Calculated properties

LaNi<sub>2</sub>PO [No. 63] by r2SCAN meta-GGA → crystallographic density D<sub>x</sub> 7.334 g/cm^3, average nearest-neighbor distance ⟨d<sub>NN</sub>⟩ 2.247 Å, a 3.644 Å, b 11.38 Å, cell length c 6.622 Å, mean O-site bond distance (CN = 2) 2.151 Å